DFT results

ωB97M-V//r²SCAN+rVV10 run on (001) surface of SnF4, reaction Sn(NH2)* + F* + NH3(g) → Sn(NH2)2* + HF(g) at a top Sn atom (originally bonded to 6 F), 1.65 nm² cell (remark: not checked against measurements) finished: reaction energy of the ligand's uptake = 0.09 eV
r²SCAN run on IrSi (space group Pnma), He migration by the interstitial mechanism, on the way He takes a site of Si and pushes that atom out, at the highest saddle for diffusion in three dimensions, He next to 2 Si and 4 Ir, host Si displaced off the lattice sites finished: vibrational energy ħω of He in the fixed host (lower of two modes across the path) = 59 meV, vibrational energy ħω of He in the fixed host (higher of two modes across the path) = 88 meV
r²SCAN run on indium at the coincidence-lattice interface of rhodium (111) with the (0001) face of β-phase Si3N4, one solute atom per 1.56 nm², matched at 25:3 surface cells, rotated by 30°, Si3N4 strained by 2% and 2% (remark: not checked against measurements; an idealized interface, with no sites tried inside the Si3N4; the host has moments that may be an artifact; may not be fully relaxed; the fracture surfaces are metastable) finished: free-surface segregation energy from a substitutional site in bulk Rh (negative if bound) (solute on the Rh fracture surface) = -1.35 eV
ωB97M-V/SMD//B3LYP-D4 run on H3PO4-facilitated splitting of the Si–N linkage of Si(NH2)2F-NH2 (a molecular model of silicon nitride) by water in aqueous media, 3 further explicit waters, etchant at 1 mol/L, an alternative to the lowest path found, associative path (remark: this method missed its lab check; ωB97M-V's Si-N barriers are far below those from measured etch rates) finished: Gibbs energy barrier at 25 °C (largest rise from the reactants or any minimum reached first) = 53.2 kJ/mol